Crystal	Space group	Case	measured	Method	Remark	Result
rhombohedral Ti4HfC2N3	R3m	S replacing C (S_C) (next to 6 Ti), substitution level 1/8	-	HISS	-	density of states within about 0.4 eV of the Fermi level 0.244 states/eV per atom
tetragonal SnRh2Ti	I4/mmm	Mn replacing Ti (Mn_Ti), substitution level 1/8	-	GGA-PBEsol	-	density of states within about 0.4 eV of the Fermi level 0.553 states/eV per atom; spin polarisation near the Fermi level 6.30 %; net spin moment of the cell 4.238 μB; largest spin moment on one atom 3.732 μB
B2 FeCo	Pm-3m	-	ordered moment 2.9 μB (for Fe)	rVV10	-	density of states within about 0.4 eV of the Fermi level 0.891 states/eV per atom; spin polarisation near the Fermi level -65.87 %; largest spin moment on one atom 2.729 μB
cubic SnCuPdSc	F-43m	-	-	rev-vdW-DF2	-	density of states within about 0.4 eV of the Fermi level 0.376 states/eV per atom
trigonal Pt5S5Se3Te2	P3m1	-	-	r2SCAN+D3(BJ)	-	density of states within about 0.4 eV of the Fermi level 0.248 states/eV per atom
HfTa2Nb5N8	P1	neutral Nb-on-Ta antisite (site 1 of 2), 32-atom cell	-	r2SCAN+SOC	-	density of states within about 0.4 eV of the Fermi level 0.247 states/eV per atom
VPd5As	P4/mmm	neutral Pd vacancy (12-fold site), 28-atom cell	-	HSE	-	density of states within about 0.4 eV of the Fermi level 0.273 states/eV per atom; spin polarisation near the Fermi level 26.37 %; largest spin moment on one atom 2.048 μB
gamma-TiAl	P4/mmm	In substituting for Al, 1 in 16	-	GGA-PBEsol	-	density of states within about 0.4 eV of the Fermi level 0.881 states/eV per atom
cubic Rh2FeS4	Fd-3m	-	-	OFR2	-	density of states within about 0.4 eV of the Fermi level 0.628 states/eV per atom
orthorhombic InAu14Pd	Amm2	-	-	r2SCAN+D3(BJ)-ATM+SOC	-	density of states within about 0.4 eV of the Fermi level 0.287 states/eV per atom
Ba3ScTi2O9	P-3m1	-	-	LDA	-	density of states within about 0.4 eV of the Fermi level 0.547 states/eV per atom; spin polarisation near the Fermi level -16.74 %; largest spin moment on one atom 0.116 μB
trigonal V8Nb3Zr	P3m1	-	-	AM05	-	density of states within about 0.4 eV of the Fermi level 1.212 states/eV per atom
Sr2Pt6BP	R-3m	neutral Sr vacancy, 30-atom cell	-	OFR2	-	density of states within about 0.4 eV of the Fermi level 0.344 states/eV per atom
rhombohedral B7N5P2	R3m	Si replacing B (Si_B) (site 5 of 7), 14.3% Si-doped	-	GFN1-xTB (tight binding)	-	density of states within about 0.4 eV of the Fermi level 0.088 states/eV per atom
monoclinic BiCu2O4	C2/c	Sb replacing Bi (Sb_Bi), substitution level 1/4	-	vdW-DF-cx	-	density of states within about 0.4 eV of the Fermi level 0.489 states/eV per atom; spin polarisation near the Fermi level 0.20 %; net spin moment of the cell 0.124 μB; largest spin moment on one atom 0.029 μB
triclinic ordered InP0.5Sb0.5	P-1	-	-	r²SCAN	-	density of states within about 0.4 eV of the Fermi level 0.287 states/eV per atom
Sn3Ge5	P-43m	C substituting for Sn, 8.33% C	-	r²SCAN	-	density of states within about 0.4 eV of the Fermi level 0.066 states/eV per atom
monoclinic Ni2Pd2PtFe3	Cm	neutral Pd-on-Fe antisite defect (Pd_Fe) (next to 2 Fe, 4 Ni, 4 Pd and 2 Pt), 32-atom host supercell	-	mBEEF	-	density of states within about 0.4 eV of the Fermi level 0.678 states/eV per atom; spin polarisation near the Fermi level -57.02 %; net spin moment of the cell 43.74 μB; largest spin moment on one atom 3.328 μB
FeSi-type AlPd	-	Zn replacing Pd (Zn_Pd), substitution level 1/16	-	vdW-DF-cx	-	density of states within about 0.4 eV of the Fermi level 0.178 states/eV per atom
cubic TiC	-	-	-	r2SCAN-L	-	density of states within about 0.4 eV of the Fermi level 0.148 states/eV per atom
triclinic WTaS3Te	P1	-	-	MS2	-	density of states within about 0.4 eV of the Fermi level 0.434 states/eV per atom
tetragonal GaPdRhTi	I-4m2	-	-	optB88-vdW	doubtful: the average over energy may be far from the value at the Fermi level itself, and can even change the other way	density of states within about 0.4 eV of the Fermi level 0.592 states/eV per atom
Mn6Ga5	P63/mmc	-	-	optPBE-vdW	-	density of states within about 0.4 eV of the Fermi level 0.879 states/eV per atom; spin polarisation near the Fermi level -19.00 %; largest spin moment on one atom 2.810 μB
orthorhombic Al3Pt	Cmcm	neutral vacancy on the Al sublattice (V_Al) (3-fold site), 32-atom host supercell	-	r²SCAN	-	density of states within about 0.4 eV of the Fermi level 0.302 states/eV per atom
monoclinic MoWTa2N4	P2/m	neutral vacancy on the Ta sublattice (V_Ta) (site 2 of 2), 32-atom host supercell	-	BEEF-vdW	-	density of states within about 0.4 eV of the Fermi level 0.362 states/eV per atom
tetragonal In5Ag2	I4/mmm	Al replacing In (Al_In) (site 2 of 3), substitution level 1/25	-	GGA-PBEsol	-	density of states within about 0.4 eV of the Fermi level 0.395 states/eV per atom
tetragonal Al7AuSr2	P4mm	-	-	GGA-PBEsol	-	density of states within about 0.4 eV of the Fermi level 0.306 states/eV per atom
Nb2Pt3S6Se4	P3m1	-	-	LAK	-	density of states within about 0.4 eV of the Fermi level 0.272 states/eV per atom
hexagonal InAuHf	P-6m2	-	-	WC	doubtful	density of states within about 0.4 eV of the Fermi level 0.488 states/eV per atom
Ta11CdSe24	P31m	-	-	rVV10	-	density of states within about 0.4 eV of the Fermi level 0.632 states/eV per atom
orthorhombic Mn4WV3	Pmmm	-	-	WC	-	density of states within about 0.4 eV of the Fermi level 0.798 states/eV per atom
tetragonal Pt2RuSc3	P4/mmm	neutral vacancy on the Sc sublattice (V_Sc) (14-fold site), 24-atom host supercell	-	MS-B86bl	doubtful	density of states within about 0.4 eV of the Fermi level 0.365 states/eV per atom